Calculated properties

1. Ba3MgFe2O9 (P-3m1, no. 164): AM05 maximum spin magnetic moment on a single atom 2.187 μ_B
2. CaSeF (C2/m, no. 12): DFT (PBEsol) harmonic mean of the directional hole effective masses 2.374 m₀
3. PdSiS (Pca21, no. 29): hybrid DFT (HSE06) computed E_gap 0.93 eV
4. CuGa2AsSe2 (I-4m2, no. 119): MS2 (remark: doubtful: the gap is so narrow that the bands may be crossed or inverted) computed E_gap 0.06 eV
5. NiS2 (P63mc, no. 186), -3.6% axial strain along [11-20] at fixed cross-section: r2SCAN-L density of electronic states g(E) within roughly 0.2 eV on either side of the Fermi level 0.327 states/eV per atom
6. BaLi4As2 (R-3m): hybrid DFT (HSE06) CBM effective mass 0.41 m₀
7. CsPbBr3 (I4/mcm, no. 140): DFT (PBEsol) E − E(Pm-3m) -13.16 meV per atom
8. BaCaBiBr (R-3m, no. 166), same cell size and shape as BaCaSbBr: hybrid DFT (HSE06) computed min. direct gap 2.571 eV, harmonic mean of the directional hole effective masses 1.475 m₀
9. AgMnTiS4 (Imma, no. 74), (001) in-plane biaxial strain of +3%: DFT (PBEsol) density of electronic states g(E) within roughly 0.4 eV on either side of the Fermi level 0.482 states/eV per atom, maximum spin magnetic moment on a single atom 3.095 μ_B, strain energy 7.553 meV per atom, mean biaxial stress (tension positive) 2.188 GPa
10. RuCo3Ni2 (Amm2): DFT (PBEsol) vL (polycrystal) 6.361 km s⁻¹, aggregate shear-wave velocity VS 3.410 km s⁻¹, θD^el 510.9 K
11. CaLaAuSSe2 (Cmcm, no. 63), pressurized to 8 GPa: DFT (PBEsol) V/N 21.4 Å3/atom
12. ordered Cd0.375Hg0.625O (P1, no. 1), pressurized to 4 GPa: rev-vdW-DF2 CBM effective mass 2.61 m₀
13. TlAlPAs (I41md, no. 109): DFT (r2SCAN) crystal density 6.730 g/cm^3, average nearest-neighbor distance ⟨dNN⟩ 2.549 Å, cell length a 5.435 Å, cell parameter along the c axis 11.27 Å, mean Tl-site bond distance (CN = 5) 2.778 Å
14. Li4AuCu3 (Pmm2, no. 25): DFT (LDA) density of electronic states g(E) within roughly 0.2 eV on either side of the Fermi level 0.275 states/eV per atom
15. W2GeSn3 (Cm), +6.75% shear strain between [010] and [001]: optB88-vdW computed E_gap 0.00 eV
16. NaCaIrH6 (P4/nmm), +0.8% biaxial strain in the (001) plane: DD-RSH-CAM computed min. direct gap 6.215 eV